Computed values

At the r²SCAN level, Ag2SbPS4 (Cm) shows an average Bader volume per Ag atom of 21.4 Å3, an average Bader volume per Sb atom of 23.7 Å3, an average Bader volume per P atom of 16.0 Å3 and an average Bader volume per S atom of 25.9 Å3.

According to r²SCAN, CuNi3 (R-3m) has an average Bader volume per Ni atom of 10.8 Å3 and an average Bader volume per Cu atom of 10.5 Å3.

According to r²SCAN, Mg3AgIn12 (P4/mmm) has an average Bader volume per Mg atom of 8.5 Å3, an average Bader volume per Ag atom of 22.1 Å3 and an average Bader volume per In atom of 28.1 Å3.

At the r²SCAN+rVV10 level, HgAg2GeTe4 (I-4) shows an average Bader volume per Ag atom of 25.4 Å3, an average Bader volume per Hg atom of 29.3 Å3, an average Bader volume per Ge atom of 21.1 Å3 and an average Bader volume per Te atom of 38.1 Å3.

According to r²SCAN, AlPdRhSc (F-43m) has an average Bader volume per Sc atom of 9.5 Å3, an average Bader volume per Rh atom of 22.5 Å3, an average Bader volume per Pd atom of 20.9 Å3 and an average Bader volume per Al atom of 8.5 Å3.

At the r²SCAN+rVV10 level, NiCa3 (Cmcm) shows an average Bader volume per Ca atom of 22.1 Å3 and an average Bader volume per Ni atom of 53.9 Å3.

At the r²SCAN level, SnSrSiO5 (C2/c) shows an average Bader volume per Sr atom of 16.4 Å3, an average Bader volume per Sn atom of 9.7 Å3, an average Bader volume per Si atom of 2.9 Å3 and an average Bader volume per O atom of 14.9 Å3.

At the r²SCAN+U+rVV10 level, Cu2GaCl6 (C2/m) shows an average Bader volume per Cu atom of 13.2 Å3, an average Bader volume per Ga atom of 10.7 Å3 and an average Bader volume per Cl atom of 29.7 Å3.

According to r²SCAN, ScCuBaSe3 (Cmcm) has an average Bader volume per Ba atom of 26.3 Å3, an average Bader volume per Cu atom of 13.8 Å3, an average Bader volume per Sc atom of 10.9 Å3 and an average Bader volume per Se atom of 31.3 Å3.

At the r²SCAN level, W14TaTi (Cmmm) shows an average Bader volume per Ti atom of 9.4 Å3, an average Bader volume per Ta atom of 14.2 Å3 and an average Bader volume per W atom of 16.6 Å3.

At the r²SCAN level, RuMnTiSb (F-43m) shows an average Bader volume per Ti atom of 9.5 Å3, an average Bader volume per Mn atom of 12.8 Å3, an average Bader volume per Ru atom of 17.9 Å3 and an average Bader volume per Sb atom of 17.8 Å3.

At the r²SCAN level, Y2Zn2Ge3 (Cmcm) shows an average Bader volume per Y atom of 16.4 Å3, an average Bader volume per Zn atom of 15.9 Å3 and an average Bader volume per Ge atom of 25.0 Å3.